Calculated properties

## antiperovskite PtCr₃N
BEEF-vdW results
density of electronic states g(E) within roughly 0.4 eV on either side of the Fermi level: 1.339 states/eV per atom
maximum zone-centre phonon frequency ω_max of the modelled cell: 646.7 1/cm

## Pb₄ZrHf (P1̄)
LDA results
density of electronic states g(E) within roughly 0.4 eV on either side of the Fermi level: 0.461 states/eV per atom

## TaGeAs (P3212)
HSE12s results
density of electronic states g(E) within roughly 0.4 eV on either side of the Fermi level: 0.360 states/eV per atom
G_VRH: 87.34 GPa
Hill Young's modulus E_H: 222.4 GPa
maximum zone-centre phonon frequency ω_max of the modelled cell: 244.4 1/cm
ν_VRH: 0.273
speed of sound (longitudinal, polycrystalline): 4.993 km s⁻¹

## PtSnZr₂Se₈ (P3m1), +3% biaxial strain in the (0001) plane
rVV10 results
density of electronic states g(E) within roughly 0.4 eV on either side of the Fermi level: 0.228 states/eV per atom
energy difference ΔE with respect to the unstrained lattice: 16.63 meV per atom
half-trace of the in-plane stress tensor (compression negative): 3.376 GPa

## Zn₂Au₂MgBa (C2/m)
vdW-DF-cx results
density of electronic states g(E) within roughly 0.4 eV on either side of the Fermi level: 0.451 states/eV per atom

## BiSb₅As₃Se₃ (Cm)
BEEF-vdW results
remark: doubtful: the cells may differ in a second way, such as a distortion that only some of them made, so their differences needn't come from the stated change
density of electronic states g(E) within roughly 0.4 eV on either side of the Fermi level: 0.492 states/eV per atom

## MoNb2Al9 (Fmmm)
HSE06 results
density of electronic states g(E) within roughly 0.4 eV on either side of the Fermi level: 0.258 states/eV per atom

## Al₃CuRhPt (I4/mmm)
r²SCAN+SOC results
density of electronic states g(E) within roughly 0.4 eV on either side of the Fermi level: 0.366 states/eV per atom